First-principles data

When La2SnSe (space group No. 123) is calculated with r²SCAN+rVV10, the magnetic moment is 0.00 μ_B/atom.

When Al6Sb4Te3 (space group No. 146) is calculated with r²SCAN+rVV10, the magnetic moment is 0.00 μ_B/atom.

We ran r2SCAN meta-GGA on Ti7NbN8 (space group No. 166) and found that its magnetic moment is 0.00 μ_B/atom.

When MoO3 (space group No. 4) is calculated with r2SCAN meta-GGA, the magnetic moment is 0.00 μ_B/atom.

We ran r2SCAN meta-GGA on ZnBe2Se3 (space group P3m1) and found that its magnetic moment is 0.00 μ_B/atom.

When Cs4KGeAs3 (space group No. 62) is calculated with HSE06 hybrid DFT, the magnetic moment is 0.00 μ_B/atom.

When Zr7TaN8 (space group P-6m2) is calculated with r2SCAN meta-GGA, the magnetic moment is 0.00 μ_B/atom.

We ran r2SCAN meta-GGA on Sc2Fe3Ga4 (space group No. 69) and found that its magnetic moment is 0.58 μ_B/atom.

When Zn2AlPN4 (space group No. 39) is calculated with r2SCAN meta-GGA, the magnetic moment is 0.00 μ_B/atom.

We ran r²SCAN+rVV10 on lithium niobite (LiNbO2) and found that its magnetic moment is 0.00 μ_B/atom.

When PdPt2 (space group No. 194) is calculated with r2SCAN meta-GGA, the magnetic moment is 0.00 μ_B/atom.

When ScAlTeO6 (space group No. 163) is calculated with r2SCAN meta-GGA, the magnetic moment is 0.00 μ_B/atom.

We ran r2SCAN meta-GGA on NdCrOS2 (space group No. 12) (remark: 4f moments left out; the magnetic order is undecided) and found that its magnetic moment is 0.60 μ_B/atom.

We ran r²SCAN+rVV10 on TlSbSe2 (space group No. 11) and found that its magnetic moment is 0.00 μ_B/atom.

We ran r²SCAN+rVV10 on HfW2O8 (space group C2/c) and found that its magnetic moment is 0.00 μ_B/atom.

We ran r²SCANh on In2Al3As5 (space group I-4m2) and found that its magnetic moment is 0.00 μ_B/atom.

We ran r2SCAN meta-GGA on Co2NiSi6 (space group No. 164) and found that its magnetic moment is 0.00 μ_B/atom.

When MgNb6O16 (space group No. 1) is calculated with r2SCAN meta-GGA, the magnetic moment is 0.00 μ_B/atom.

When NaSrS (space group P4/nmm) is calculated with r2SCAN meta-GGA, the magnetic moment is 0.00 μ_B/atom.

We ran r2SCAN meta-GGA on W2AlSi3 (space group P4mm) and found that its magnetic moment is 0.00 μ_B/atom.

We ran r2SCAN meta-GGA on BeCo2O4 (space group Imma) and found that its magnetic moment is 0.00 μ_B/atom.

When Lu2Zr3O9 (space group No. 2) is calculated with r2SCAN meta-GGA, the magnetic moment is 0.00 μ_B/atom.

We ran r2SCAN meta-GGA on stannite Cu2HgSiTe4 and found that its magnetic moment is 0.00 μ_B/atom.

When Zn2AlPSe2 (space group No. 36) is calculated with r²SCAN+rVV10, the magnetic moment is 0.00 μ_B/atom.

We ran r²SCAN+rVV10 on Ba2Nd7P6 (space group No. 12) (remark: 4f moments left out) and found that its magnetic moment is 0.00 μ_B/atom.

When Bi2CdO4 (space group No. 135) is calculated with r2SCAN meta-GGA, the magnetic moment is 0.00 μ_B/atom.

When Hf4CN3 (space group No. 139) is calculated with r2SCAN meta-GGA, the magnetic moment is 0.00 μ_B/atom.

We ran r²SCAN+rVV10 on La3Mg2As2S2 (space group R-3m) and found that its magnetic moment is 0.00 μ_B/atom.

We ran r2SCAN meta-GGA on YNiBeB (space group No. 19) and found that its magnetic moment is 0.00 μ_B/atom.

We ran r2SCAN meta-GGA on ScTiPd3 (space group No. 107) and found that its magnetic moment is 0.00 μ_B/atom.

We ran r2SCAN meta-GGA on Mn2FeSi (space group No. 216) and found that its magnetic moment is 0.50 μ_B/atom.

When Al6(C3H8N6)F20·2H2O (space group No. 1) is calculated with r²SCAN+rVV10, the magnetic moment is 0.00 μ_B/atom.